Cu₂NiMnO₄ (space group P2/m, #10)
functional: r2SCAN+U
shear modulus: 56 GPa
Young's modulus: 151 GPa

ZrPd₂ (space group I4/mmm, #139)
functional: r2SCAN
shear modulus: 31 GPa
Young's modulus: 87 GPa

TiMoC₂ (space group P6₃/mmc, #194)
functional: r2SCAN
shear modulus: 197.2 GPa
Young's modulus: 484 GPa

Ca₂AlSi₂ (space group P4/mbm, #127)
functional: r2SCAN
shear modulus: 52.1 GPa
Young's modulus: 123 GPa

Tl₂OsO₂Cl₄ (space group I4/mmm, #139)
functional: r2SCAN+rVV10
shear modulus: 10 GPa
Young's modulus: 27 GPa

YCdGa (space group P6₃mc, #186)
functional: r2SCAN
shear modulus: 52.5 GPa
Young's modulus: 127 GPa

perovskite calcium manganese oxide (space group Pnma, #62)
functional: r2SCAN+U
shear modulus: 114.4 GPa
Young's modulus: 287 GPa

Cu₄CrTeBr₆ (space group I4̄m2, #119)
functional: r2SCAN+U
shear modulus: 8 GPa
Young's modulus: 21 GPa